Calculated properties

tetragonal AgBa$_2$TeO$_6$ (I4/m); HSE06; computed band gap 1.50 eV
monoclinic BiPb$_2$KO$_6$ (C2/m); r²SCAN+rVV10; formation energy -1.15 eV/atom
Er₃NiGa₃Si₂ (erbium nickel gallium silicide) (P6̄2m); r2SCAN; formation energy -0.74 eV/atom
hexagonal SnAuLa (P6$_3$mc); r2SCAN; shear modulus 36.3 GPa; Young's modulus 94 GPa
cubic BeCo$_2$Ti (Fm$\bar{3}$m); PBE; density 6.66 g/cm³; energy above competing phases -79 meV/atom; cohesive energy 5.19 eV/atom; states at Fermi level 0.13 per eV per atom
cubic Bi$_4$Au$_4$Gd$_3$ (P$\bar{4}$3m); r2SCAN; volume 28.6 Å³/atom
tetragonal Ni$_6$TiSi (P4/mmm); r2SCAN; formation energy -0.45 eV/atom
cubic Bi$_3$Tl$_9$Na$_4$ (Pm$\bar{3}$m); r2SCAN; volume 29.8 Å³/atom
tetragonal PaPrO$_4$ (I4$_1$/amd); r2SCAN; volume 13.8 Å³/atom
rhombohedral Ga$_5$Rh$_4$Ru (R$\bar{3}$m); r2SCAN; computed band gap 0.00 eV
CoMn2O4 (I41/a); r²SCAN+rVV10; magnetic moment 0.71 μB/atom [expt.: CoMn2O4 (spinel): saturation moment per atom 0.014 μB (4 K)]
tetragonal AuMnKCl$_6$ (I$\bar{4}$); r²SCAN+U; largest atomic moment 4.24 μB; magnetisation 0.00 T; lead of parallel spins over the best other order -22.4 meV per magnetic atom